Simulation summary

When the etch step (*O)3Si(NH2) + HF(g) + H2O(g) → (*O)2SiF(NH2) + *OH + H2O(g) (HF breaking the Si-O back bond, with H2O as the proton's relay) on α-cristobalite SiO2(101) with 4.9 NH2 per nm² (1.63 nm² cell) is calculated with rev-vdW-DF2//r2SCAN+rVV10 (remark: not checked against measurements; the surface is metastable, as it has a lower form), the co-adsorption energy of the two reactant molecules (negative if bound) is -1.28 eV, the reaction energy from separated reactants to separated products is 0.57 eV, the energy of reaction for the most favourable site examined, with reactants and products at infinite separation is -0.47 eV and the energy of reaction from infinitely separated reactants to surface-bound products prior to desorption is -0.03 eV. When the etch step (*N)2(*NH)SiF + HF(g) + HF(g) → (*N)2SiF2···*NH2 + HF(g) (HF adding across the Si-N back bond (to *NH), with a second HF as the proton's relay) on β-Si3N4 (0001) slab with 6.0 surface NH2 and 6.0 surface NH per square nanometer (1.50 nm² slab cell) is calculated with ωB97M-V//r2SCAN+rVV10 with a CCSD(T) cluster correction (remark: not checked against measurements; a proton is already shared or passed in the adsorbed state), the co-adsorption energy of both molecules before reaction (negative if bound) is -1.36 eV.